trippkeite CuAs2O4 was studied in r2SCAN+U+rVV10, where its fully quasiharmonic direction-averaged coefficient of linear thermal expansion at 300 K (r²SCAN+U) equals 14.2 10⁻⁶/K, its r²SCAN+U fraction of the positive part of CTE(300 K) compensated by modes with γ_i < 0 equals 4 %, its minimum directional thermal expansion coefficient at 300 K (r2SCAN+U) equals -0.8 10⁻⁶/K and its maximum directional thermal expansion coefficient at 300 K (r2SCAN+U) equals 19.0 10⁻⁶/K.